Computed values

## W(110) (clean surface), surface W atom (bonded to 10 W, and to O of the adsorbate; 0.1 Å above the adsorbate-free surface's top heavy atom; one of 2 alike) beside intact adsorbed CoCp(CO)2, θ = 0.88 nm⁻²
RPBE ΔSCF on r²SCAN+rVV10 geometries results
remark: its lab check passed, but had no case like this; at best metastable, as a reacted form is lower
W 4f7/2 binding energy (referenced to the Fermi level, calibrated to one measured line): 31.38 eV
W 4f7/2 CLS relative to the substrate component: -0.01 eV